Computed values

transition-state theory on ωB97M-V//r2SCAN+rVV10 predicts that the reaction Ru(C6H6)(chd·H)* + H2 → RuH(C6H6)(chd·H)* + H* (with that H on an atom that held the fragment) on amorphous HfO2 with 6.7 OH per nm², carrying the product of O-H* + Ru(C6H6)(chd) → O-Ru(C6H6)(chd·H)* (1.19 nm² cell, gas at 10 Pa) (remark: not checked against measurements; a barrierless path may exist; a lower path may exist; one patch of a glass that a learned potential made; with estimated vibrations) has a log10 k_fwd (k_fwd in s⁻¹, adsorbed reactant) at 250 °C of -8.0. r2SCAN+rVV10 gives the reaction [C5H14NSi]* + Ru(EtCp)2 → EtCp* + [C5H14NSi]Ru(EtCp)* (Ru(EtCp)2 = bis(ethylcyclopentadienyl)ruthenium) at a full inhibitor layer of (dimethylamino)trimethylsilane (bound by SiMe3(NMe2) → SiC5H14N* + ½ H2; 2.2 per nm²) on bare Ru(10-10) (0.92 nm² cell) (remark: not checked against measurements; from a constrained structure, not a true saddle; r2SCAN+rVV10's magnetism here may be an artefact) a transition-state level, with the zero of energy at the separated reactants of 3.71 eV.